Computed values

Cd2GeSe4 [I-4, No. 82], neutral Cd_i, 35-atom host supercell | r2SCAN | largest host-atom relaxation distance: 0.363 Å
Cd2OSe(1 0 0) slab [Pnma, No. 62], 15.0 Å thick film | r2SCAN | mean nearest-neighbour (NN) spacing: 2.273 Å | film thickness t from the outermost nuclear positions: 12.34 Å | minimum nearest-neighbour distance: 2.083 Å
Pb2CdSeTe2 [P3m1], (11-20) surface, 10.9 Å film | HSE06 | calculated direct gap Eg,dir: 1.581 eV
Co2Pt3Ni4 [C2/m, No. 12], neutral v_Pt (next to 3 Co, 7 Ni and 2 Pt), 36-atom host supercell | GAM | density of states within about 0.4 eV of the Fermi energy: 1.188 states/eV per atom | electron spin polarization in an energy window around EF: -73.76 % | total spin moment ms of the cell: 31.79 μ_B | largest local magnetic moment (spin contribution): 2.049 μ_B
ordered ZnS0.2Te0.8(1 0 0) slab [Imm2, No. 44], 8.4 Å thick film | HSE06 | ionisation energy: 5.92 eV
platinum(IV) sulfide (PtS2) [P63mc, No. 186], isolated sheet, layer count 2 | r2SCAN+D3(BJ) (remark: doubtful) | CBM depth below vacuum: 4.79 eV
PdCuAl2 [P4/mmm, No. 123], neutral v_Cu, 32-atom host supercell | AM05 | density of states within about 0.4 eV of the Fermi energy: 0.216 states/eV per atom
Ti6CoS2(10-10) slab [P-62m, No. 189], 17.3 Å thick film | r2SCAN | density of states within about 0.2 eV of the Fermi energy: 0.660 states/eV per atom | electron spin polarization in an energy window around EF: 11.30 % | largest local magnetic moment (spin contribution): 0.940 μ_B
Ta6C5 [C2/m, No. 12] | HSE06 | calculated band gap Eg: 0.00 eV
Y2ScCu3 [P4/mmm], (101) surface, 12.7 Å film | HSE06 (remark: doubtful: it includes the strain energy of another functional's geometry) | surface energy σ: 1.44 J/m2
Mg2La [P63/mmc, No. 194], Al_Mg (site 1 of 2), site fraction 1/24 | HSE06 | ΔE_sub: -0.45 eV
Co4PtNi [Pmm2, No. 25], neutral v_Pt, 36-atom host supercell | PBEsol | mean outward NN displacement Δr around the defect: -0.052 Å | largest host-atom relaxation distance: 0.077 Å